We ran DFT-r2SCAN on $\mathrm{V_{O}}^{×}$ in Ba$_2$IrO$_4$ (I4/mmm, No. 139) and found that its M$_{tot}$(with vacancy) − M$_{tot}$(pristine) is 2.16 μB. We ran r2SCAN+rVV10 on BaIr4Sn2Sb10 (C2/m) and found that its mean atomic volume is 24.1 A^3/atom. When the (10-11) surface of TmHfN2 (P63/mmc) is calculated with DFT-r2SCAN, the WF is 2.87 eV. When BiMoO$_4$Cl (C2/m, No. 12) is calculated with DFT-HSE06, the calculated minimum direct energy gap is 3.45 eV and the calculated E$_g$^SOC is 2.29 eV.